DFT results

* cubic Laves phase PuRu$_2$, neutral Pu vacancy defect, 24-atom supercell, Ru-rich conditions: MACE-MPA-0 (machine-learned potential) defect formation enthalpy ΔH$_f$ 2.64 eV
* (10$\bar{1}$0) Rh3 Sn1 surface [P6$_3$/mmc], thickness t = 14.5 Å: OFR2 (remark: doubtful: it includes the strain energy of another functional's geometry) E$_{surf}$ 1.48 J m⁻²
* Sn2Si5 [C2/m], P substituting for Si (site 2 of 5), 1 in 30: r2SCAN substitution energy 0.48 eV
* Hf3 S4 Se4 Ti1 [P$\bar{3}$m1], neutral Se vacancy defect (next to 3 Hf), vs. pure elements, 36 atoms/cell: SevenNet-l3i5+D3(BJ) (machine-learned potential) defect formation enthalpy ΔH$_f$ 3.00 eV
* Co1 Hf1 Si2 Zr1 [C2/m]: PBEsol bulk modulus B$_0$ 175 GPa
* Au1 Ca3 Ge2 In3 [P$\bar{6}$2m]: PET-OMat-S (machine-learned potential) lowest zone-center optical phonon frequency (negative if imaginary) 72.00 1/cm
* rock-salt PbSe [Fm$\bar{3}$m], substitutional Li on the Pb site, on 1 of 16 sublattice sites: WC (remark: doubtful: it includes the strain energy of another functional's geometry) substitution energy -0.39 eV
* Co3 La1 Rh2 [Cmmm]: optPBE-vdW calculated band gap E$_g$ 0.00 eV